InCsI2 [P-3m1], (10-10) slab, 9.0 Å film by DFT-PBE -> surface formation energy 0.07 J m-2
fluorite-type CoSi2, (110) slab, 3.8 Å film by DFT-PBE (remark: doubtful: it includes the strain energy of another functional's geometry) -> surface formation energy 1.66 J m-2
ScLuP2 [P4/mmm], (110) slab, 10.9 Å film by AM05 (remark: doubtful: it includes the strain energy of another functional's geometry) -> surface formation energy 0.90 J m-2
SrZn2As2 [P-3m1], (11-20) surface, 4.3 Å film by optB88-vdW (remark: doubtful: it includes the strain energy of another functional's geometry) -> surface formation energy 0.73 J m-2
Co2Rh [P-3m1], (10-10) slab, 6.8 Å film by DFT-PBE -> surface formation energy 2.23 J m-2
NiPtGe2 [P2_1/m], (010) slab, 5.4 Å film by PBE+rVV10L (remark: doubtful: it includes the strain energy of another functional's geometry) -> surface formation energy 1.53 J m-2
Ni2Pd2Co [I4mm], (110) slab, 7.4 Å film by DFT-PBEsol -> surface formation energy 2.19 J m-2
Hg2STe [R3m], (11-20) slab, 8.8 Å film by AM05 -> surface formation energy 0.16 J m-2